Simulation summary

formula; symmetry; theory; remark; theoretical maximum bandgap in the neighbourhood of the Fermi energy [eV]; theoretical E_gap (HOMO-LUMO) [eV]
trigonal CsK2YbP2O8; P-3m1; DFT (PBEsol); 4f levels left out; 5.405; 0.000